In₂Y₁₃ in P-1, no. 2 | DFT (r2SCAN) | enthalpy of formation: -0.14 eV/atom
NpNiRbS₄ in P2₁/m, no. 11 | DFT (r2SCAN) | principal EFG component V_zz at the Rb site: 3.12 ×10²¹ V/m² | η_Q(Rb): 0.03 | Rb quadrupolar coupling constant C_Q (absolute value): 10.1 MHz | highest NQR transition frequency for Rb: 5.04 MHz | principal EFG component V_zz at the Ni site: 5.76 ×10²¹ V/m² | η_Q(Ni): 0.78